DFT results

r2SCAN+rVV10 run on α-cristobalite SiO2(101) with 4.9 single silanols per nm², reaction O-WCl4* + NH3 → O-WCl3(NH2)* + HCl (co-reactant's ligand exchange; following O-H* + WCl5 → O-WCl4* + HCl; the grafted W is bonded to one O and one OH of the surface), 1.63 nm² cell (remark: the saddle may be that of another motion) finished: H-Cl distance at the transition state (a bond that the reaction forms) = 1.31 Å, W-N distance at the transition state (a bond that the reaction forms) = 1.94 Å, N-H distance at the transition state (a bond that the reaction breaks) = 1.97 Å, W-Cl distance at the transition state (a bond that the reaction breaks) = 4.46 Å, lower bound on the transition state's imaginary frequency = 145 cm-1
r2SCAN+rVV10 run on otherwise clean GaAs(001)-c(4×4)α, reaction H2(g) + Cl* → H* + HCl(g) (exchange with a surface group; the molecule's H atom bonds to the surface group's Cl atom, and the rest of the molecule stays on the surface) at a surface Ga atom, a neighbouring As bears H, the dimer is the middle one of its block, 1.28 nm² cell finished: H-Cl distance at the transition state (a bond that the reaction forms) = 1.54 Å, H-H distance at the transition state (a bond that the reaction breaks) = 1.10 Å, Ga-Cl distance at the transition state (a bond that the reaction breaks) = 2.50 Å, lower bound on the transition state's imaginary frequency = 884 cm-1
r2SCAN+rVV10 run on mixed OH- and H-terminated Ge(100)-(2×1), one of each on every dimer, OH all on one side of the dimer row, reaction O-H* + TiCl4 → O-TiCl3* + HCl (first ligand exchange), surface cell area 1.28 nm² finished: H-Cl distance at the transition state (a bond that the reaction forms) = 1.62 Å, Ti-O distance at the transition state (a bond that the reaction forms) = 1.86 Å, O-H distance at the transition state (a bond that the reaction breaks) = 1.14 Å, Ti-Cl distance at the transition state (a bond that the reaction breaks) = 3.05 Å, lower bound on the transition state's imaginary frequency = 182 cm-1